Computed values

[r2SCAN+rVV10] Cd2SbP2I (#15): 4d orbital population per Cd atom (occupied states) = 10, Cd 4d-band center vs. VBM (occupied states) = -8.38 eV, 5s orbital population per Sb atom (occupied states) = 1.7, Sb 5s-band center vs. VBM (occupied states) = -8.91 eV, 5p orbital population per Sb atom (occupied states) = 3.5, 3p orbital population per P atom (occupied states) = 3.8
[DFT (r2SCAN)] K2Ni2PuS4 (C2/m): 3p orbital population per K atom (occupied states) = 6.0, barycentre of the filled part of the K 3p band referenced to the Fermi energy = -14.73 eV, 3d orbital population per Ni atom (occupied states) = 8.7, barycentre of the filled part of the Ni 3d band referenced to the Fermi energy = -2.23 eV, 6d orbital population per Pu atom (occupied states) = 2.4, 5f orbital population per Pu atom (occupied states) = 5.3
[DFT (r2SCAN)] Mn5Ir (#38): 3d orbital population per Mn atom (occupied states) = 5.6, barycentre of the filled part of the Mn 3d band referenced to the Fermi energy = -3.27 eV, 5d orbital population per Ir atom (occupied states) = 8.2, barycentre of the filled part of the Ir 5d band referenced to the Fermi energy = -3.15 eV
[DFT (r2SCAN)] BaYAu (#129): 5p orbital population per Ba atom (occupied states) = 6.0, barycentre of the filled part of the Ba 5p band referenced to the Fermi energy = -14.25 eV, 4d orbital population per Y atom (occupied states) = 2.3, barycentre of the filled part of the Y 4d band referenced to the Fermi energy = -1.68 eV, 5d orbital population per Au atom (occupied states) = 9.6, barycentre of the filled part of the Au 5d band referenced to the Fermi energy = -4.96 eV